Calculated properties

PtTaSe4 (P2/m) by DFT-LDA -> density of states within about 0.2 eV of the Fermi level 0.513 states/eV per atom